Calculations on PtSnS4 (space group C2/m) with PBE (remark: doubtful) yield a mh* (harmonic average over directions) of 0.594 m₀.
With PET-OMat-S (machine-learned potential), we obtain for Ni2CoMnB2 (space group Fmm2) a V/N of 8.8 Å³ per atom.
Calculations on Ta2O5 (space group Cm) (+1.5% shear strain between [100] and [010]) with r2SCAN yield a mean nearest-neighbour distance of 1.937 angstrom and a shortest O–X distance (X in the first shell) of 1.861 angstrom.
Calculations on ScInN2 (space group R3m) with PBE yield a calculated density of 5.080 g cm⁻³, a mean nearest-neighbour distance of 2.135 angstrom, a unit cell dimension a of 3.524 angstrom, a c-axis lattice parameter of 34.25 angstrom and a ⟨d⟩ from the Sc site to its 4 NNs of 2.127 angstrom.
Calculations on MoSi2-type Ti2Pd (space group I4/mmm) with PBE yield a density of states N(E) averaged over approximately EF ± 0.2 eV of 0.660 states/eV per atom and a mean magnitude of the group velocity on the Fermi surface of 4.042 10⁵ m/s.
Calculations on HfZrO4 (space group P-4m2) with GW (G₀W₀@PBE) yield a theoretical band gap Eg of 5.89 eV.
With r2SCAN, we obtain for SiGe5N8 (space group Pm) (+1.6% biaxial strain in the (001) plane, other dimensions held) an electron effective mass of 0.27 m₀.
With PBE, we obtain for IrRhO4 (space group Cmmm) (+1.12% [100]/[001] shear strain) a density of states N(E) averaged over approximately EF ± 0.2 eV of 0.544 states/eV per atom, a strain energy per atom of 0.501 meV per atom and a shear stress of 1.322 GPa.
With r2SCAN, we obtain for LuCd (space group Pm-3m) (on the lattice of SmCd) a density of states N(E) averaged over approximately EF ± 0.2 eV of 0.684 states/eV per atom and a mean magnitude of the group velocity on the Fermi surface of 6.231 10⁵ m/s.
With PBEsol, we obtain for Ga2PAs (space group Cm) (uniaxially strained by +0.8% along [001]) a unit cell dimension a of 14.53 angstrom, a cell parameter along the b axis of 3.906 angstrom, a c-axis lattice parameter of 9.414 angstrom, a calculated density of 4.761 g cm⁻³, a mean nearest-neighbour distance of 2.381 angstrom and a shortest Ga–X distance (X in the first shell) of 2.346 angstrom.
With PBE, we obtain for Ni6PtFe (space group Cmcm) a net spin moment of 0.88 μB/atom.
Calculations on NaK3S2O8 (space group P-3m1) (pressurized to 7.5 GPa) with PBE yield an electron effective mass of 0.53 m₀.